{"compound": "HfZr2N", "space_group": "No. 20", "system": "spin-orbit: if heavy", "method": "derived from Eliashberg theory (on r²SCAN's linear response, with PBEsol's spin-orbit correction)", "clean-limit depairing current density [MA/cm²]": 0.00}
{"compound": "La2TiO5", "space_group": "Pnma", "method": "DFT-r2SCAN", "lattice thermal conductivity along the a axis at room temperature from the Boltzmann transport equation with r2SCAN [W/m-K]": 2.08, "lattice thermal conductivity along the b axis at room temperature (BTE, r2SCAN) [W/m-K]": 4.35, "r2SCAN BTE lattice thermal conductivity along c at room temperature [W/m-K]": 1.91, "phonon mean free path at 50% cumulative lattice thermal conductivity at room temperature (BTE, r2SCAN) [nm]": 14.6, "r2SCAN-BTE orientationally averaged lattice thermal conductivity at room temperature in the isotopically pure limit [W/m-K]": 2.78, "four-phonon contribution to the total scattering rate of heat-carrying phonons at room temperature (BTE, r2SCAN) [%]": 14.7}
{"compound": "K4IrO4", "space_group": "No. 12", "method": "DFT-r2SCAN", "largest local moment [Bohr magnetons]": 1.17, "μ_0M_s [T]": 0.00, "FM stabilisation energy against the most favourable competing order [meV per magnetic atom]": -2}
{"compound": "ordered CuGa0.5Al0.5Te2", "space_group": "No. 82", "method": "r²SCAN+rVV10", "lattice thermal conductivity along the a axis at room temperature from the Boltzmann transport equation with r2SCAN [W/m-K]": 12.23, "lattice thermal conductivity along the b axis at room temperature (BTE, r2SCAN) [W/m-K]": 12.23, "r2SCAN BTE lattice thermal conductivity along c at room temperature [W/m-K]": 12.12, "phonon mean free path at 50% cumulative lattice thermal conductivity at room temperature (BTE, r2SCAN) [nm]": 281.6, "r2SCAN-BTE orientationally averaged lattice thermal conductivity at room temperature in the isotopically pure limit [W/m-K]": 12.45, "four-phonon contribution to the total scattering rate of heat-carrying phonons at room temperature (BTE, r2SCAN) [%]": 16.2}
{"compound": "copper cobalt sulfide", "space_group": "No. 227", "method": "DFT-r2SCAN", "modulus of rigidity (G) [GPa]": 49, "Young modulus [GPa]": 129}
{"compound": "zinc-blende InP", "space_group": "F-43m", "method": "DFT-HSE06", "computed E_g^dir [eV]": 1.36, "experiment": "band gap = 1.34 eV (298 K)"}
{"compound": "KTP-type TlTiO(AsO4)", "method": "MPB, on r²SCAN with the gap of HSE06", "short-wavelength limit of anomalous group-velocity dispersion in a waveguide [nm]": 724}
{"compound": "CaHf4N6", "space_group": "Cmcm", "method": "PBE0", "atomic volume [A^3/atom]": 12.7}
{"compound": "Ta5Ga3B", "space_group": "P63/mcm", "method": "DFT-r2SCAN", "magnetic moment [μB/atom]": 0.00}
{"compound": "Y3GaO6", "space_group": "Cmc21", "method": "DFT-r2SCAN", "ρ [g/cm^3]": 5.42, "signed distance to the hull of all other phases (positive above) [meV per atom]": 1, "cohesive energy [eV per atom]": 6.67}
{"compound": "monogermane", "space_group": "No. 19", "method": "HSE06+D3", "frequency of the highest optical mode at Γ calculated with the HSE06 hybrid functional, neglecting LO–TO splitting [1/cm]": 2192, "HSE06-calculated ratio of the strongest infrared line's strength to the summed strength of all lines [%]": 18, "integrated molar absorption coefficient of the strongest IR line at the HSE06 level [km/mol per formula unit]": 231, "total IR intensity per unit volume (HSE06) [km/mol per Å³]": 20.18, "HSE06 frequency of the most intense IR mode [1/cm]": 786}
{"compound": "Na5CuI4", "space_group": "No. 139", "method": "r²SCAN+rVV10", "ρ [g/cm^3]": 3.60, "signed distance to the hull of all other phases (positive above) [meV per atom]": 181, "cohesive energy [eV per atom]": 2.56}
{"compound": "Si(SO4)2", "space_group": "No. 15", "method": "DD-RSH-CAM", "offset of the lowest direct gap above the band gap calculated with DD-RSH-CAM [eV]": 0.10}
{"compound": "MgZr(BO3)2", "space_group": "No. 148", "method": "DFT-r2SCAN", "remark": "with a line 79% as strong at 1240 cm⁻¹", "frequency of the most intense Raman mode above 50 cm⁻¹ [1/cm]": 483}
{"compound": "Ti2Ta2In", "space_group": "No. 139", "method": "r²SCAN, from the optical spectrum", "intraband plasma energy ħω_p [eV]": 4.47}
{"compound": "K2BaBi3O9", "space_group": "No. 164", "system": "(01-12) surface plane", "method": "DFT-r2SCAN", "WF [eV]": 5.74}